Formula  Symmetry  Functional  Result
Y4PTe2Se  No. 10  r2SCAN+rVV10  ε2^inter(3 eV) 4.4; ε2^inter(5 eV) 9.3
Ag2HgSnTe3S  No. 8  HSE  calculated electronic band gap 0.55 eV